Simulation summary

formula; space group; functional; result
Sr2ZnBiAs; P21/m; r2SCAN+rVV10; "electric field gradient Vzz at Zn 11.2 ×10²¹ V/m²; asymmetry parameter of the electric field gradient at Zn 0.61; size of the Zn NMR quadrupolar coupling CQ 33.0 MHz; Zn NQR frequency ν_NQR (highest line) 9.31 MHz; electric field gradient Vzz at Bi -17.3 ×10²¹ V/m²; asymmetry parameter of the electric field gradient at Bi 1"
Cs₃Rb₃NiF₈; R-3m; r2SCAN+U; "electric field gradient Vzz at Cs 16.0 ×10²¹ V/m²; asymmetry parameter of the electric field gradient at Cs 0.93; size of the Cs NMR quadrupolar coupling CQ 1.33 MHz; Cs NQR frequency ν_NQR (highest line) 0.258 MHz; electric field gradient Vzz at Rb 9.09 ×10²¹ V/m²; asymmetry parameter of the electric field gradient at Rb 0.47"